Calculated properties

Crystal; Symmetry; Case; Theory; Remark; Result
amorphous In-Ga-Zn oxide (In:Ga:Zn = 4:2:3); -; "In atom (bonded to 5 O; to 6 O without the defect; 2.31 Å from the defect) at an O vacancy (charge +2; the missing O was bonded to 2 In and 2 Ga; nearest metals Ga at 2.3 Å, In at 2.3 Å, Ga at 2.6 Å, In at 2.6 Å and In at 3.4 Å)"; HSE06 on r2SCAN geometries; "such values missed their lab check, which had only other elements; a learned potential made the glass"; ¹¹⁵In nuclear quadrupole coupling constant (C_Q) -107 MHz
Mg/Hf co-substituted wurtzite AlN with cation-site fractions of 8.33% Mg and 8.33% Hf; -; (0001) film, biaxial strain ε = +1%, one Al40Mg4Hf4N48 quasirandom cell, no domain walls; r2SCAN+rVV10; not checked against measurements; "piezoelectric modulus e33 2.16 C/m²; piezoelectric modulus e31 -0.62 C/m²; piezoelectric modulus e15 -0.24 C/m²; clamped-film piezoelectric coefficient e31,f -1.52 C/m²"
amorphous In-Ga-Zn oxide (In:Ga:Zn = 3:1:1); -; "O atom (bonded to 4 In; 2.80 Å from the defect) at interstitial H (charge -1; as H on metal; nearest metals In at 1.8 Å, In at 2.2 Å, Ga at 2.6 Å, In at 2.8 Å and In at 3.4 Å)"; DFT-r2SCAN; "not checked against measurements; a learned potential made the glass; usually not the lowest form at this charge; includes a lasting rearrangement of the glass; without the cell's charged background, about 0.2 eV higher per unit of positive charge; with the core hole its sign may differ"; "O 1s XPS binding energy shift (initial-state approximation) referenced to the mean of all O sites in the defect-free film 0.46 eV; O 1s binding energy shift without final-state effects, relative to the same atom in the absence of the defect 0.21 eV"
reaction Ru(chd)(CO)3* → Ru(CO)3* + chd* on Ru(0001) precovered with 3.8 NH per nm²; -; 1.59 nm² cell, chd: 1,3-cyclohexadiene; RPBE//rev-vdW-DF2; "the barrier may be too high, as the path starts above the reactants' lowest state; only an estimate, as no saddle converged"; "activation energy from the adsorbed reactant 1.78 eV; apparent activation energy relative to the gas-phase reactant 1.23 eV"
HCOOH(ads) → COOH(ads) + H(ads) on Rh(111) at a CO precoverage of 9.9 nm⁻²; -; supercell area of 1.01 nm²; optB88-vdW//rev-vdW-DF2; not checked against measurements; ΔEr (each adsorbed species calculated separately) 0.47 eV
β-Si3N4(0001) surface with 6.0 NH2 and 6.0 NH groups per nm²; -; "O atom (in C6H15O3Si; bonded to C and Si; accepting an H bond from N; one of 3 alike) of the adsorbed product of the step N-H* + Si(OEt)4 → N-Si(OEt)3* + EtOH, surface concentration Γ = 0.67 nm⁻²"; r2SCAN+rVV10; the product may have lower forms; "O-C bond distance 1.43 Å; O-Si bond distance 1.64 Å; acceptor···H separation in the H bond accepted from N–H 2.26 Å; vertical distance above the highest heavy atom of the adsorbate-free surface 2.1 Å"
amorphous indium gallium zinc oxide with an atomic ratio of In:Ga:Zn = 1:4:1; -; "O atom (bonded to 4 Ga; 2.53 Å from the defect) at interstitial H (charge -1; as H on metal; nearest metals Ga at 1.6 Å, Ga at 1.7 Å, Ga at 2.9 Å, Ga at 3.1 Å and Ga at 3.2 Å)"; DFT-r2SCAN; "not checked against measurements; a learned potential made the glass; usually not the lowest form at this charge; without the cell's charged background, about 0.2 eV higher per unit of positive charge; with the core hole its sign may differ"; "O 1s XPS binding energy shift (initial-state approximation) referenced to the mean of all O sites in the defect-free film 0.28 eV; O 1s binding energy shift without final-state effects, relative to the same atom in the absence of the defect -0.26 eV"
2H-WSe2 (P63/mmc) substitutionally doped with vanadium to 5.0×10²⁰ cm⁻³ (3.12% of the tungsten sites); -; layered bulk, neutral dopants in a periodic supercell, undoped r2SCAN+rVV10 lattice parameters, without SOC; r2SCAN on r2SCAN+rVV10 geometries; the same calculation in HSE06 missed its lab check; "rigid-band optical mass of the undoped host at the same hole density 0.885 mₑ; unscreened plasma frequency ħω_p (rigid-band model of the undoped host, same hole density) 0.886 eV"
Si–H bond oxidation by peracetic acid (PAA) in water for the Si(GeH3)2(OH)-H cluster model of SiGe; -; 3 additional explicit water molecules, 1 M etchant, stepwise oxidation; r2SCAN-D4/SMD//B3LYP-D4; "this method missed its lab check; the change with temperature is unreliable"; log10 of the reaction rate per bond in 1/s from the Eyring equation at 80 °C with 1 M etchant 2.7
interstitial H in non-crystalline In-Ga oxide of metal ratio In:Ga = 2:1; -; structure 8, 180 atoms per cell, EF = EC, μ = ½E(H2); DD-PBE0; "a learned potential made the glass; not checked against measurements; includes a lasting rearrangement of the glass"; defect formation energy at the lowest-energy site (q = -1, OH beside two trapped electrons) 0.14 eV
gas-phase reaction Cr(triaz)3 → Cr(triaz)2 + triaz; -; triaz: 1,3-diisopropyltriazenido; PBE0-D3(BJ); not checked against measurements; "DH_298 (bond dissociation enthalpy) 255.9 kJ mol⁻¹; entropy of reaction, ΔS_rxn (T = 298 K, P = 1 bar) 248 J/(mol K)"
wurtzite AlN; -; As dopant on an Al site, charge -1, spin 1/2, about Cs symmetry, nucleus: Al with 4 N at 1.87 to 1.88 Å, 3.2 Å from the atom with the most spin, mean of 2 alike; r2SCAN on HSE06 geometries; this charge is never the stable one; "²⁷Al CQ 2.75 MHz; Voronoi atomic spin population ρ 0.003 electrons"
HCO* → CH* + O* on Si-precovered Co/Si-terminated CoSi(100) (13.7 Si/nm²); -; supercell area of 1.17 nm²; rev-vdW-DF2; the barrier may be far too high, as the path may not begin at the reactant's lowest pose; "breaking C-O bond distance at the TS 1.79 Å; TS imaginary mode frequency with a frozen slab (absolute value) 332 cm-1; q_ads(TS), net Bader charge -2.41 e; ΔE_ZPE‡ for the forward reaction -0.07 eV"
Br3 Zr1; P6_3/mcm, #193; -; r2SCAN+rVV10//rev-vdW-DF2; "not checked against measurements; has imaginary modes; open d shells are described poorly without a U"; enthalpy of formation at 298 K from solid Zr and Br2 gas at 1 bar (harmonic approximation) -1.803 eV per atom
C; P63/mmc; graphitic structure, in tension along [2-1-10], other stresses relaxed; r2SCAN+rVV10; -; "volume strain εV in tension at ε = 1% 1.1 %; volume strain εV in tension at ε = 2.5% 2.4 %; volume strain εV in tension at ε = 5% 4.4 %; volume strain εV in tension at ε = 7.5% 6.2 %; volume strain εV in tension at ε = 10% 9.0 %; volume strain εV in tension at ε = 12.5% 11.6 %"
SiI surface species on tetragonal MoSi2(110) with Mo and Si in the outermost layer; -; -; rev-vdW-DF2; -; "net Bader charge of the adsorbate -0.21 e; work function change upon adsorption at one adsorbate per 1.25 nm² 0.20 eV; largest harmonic frequency of the adsorbed species 312 cm-1"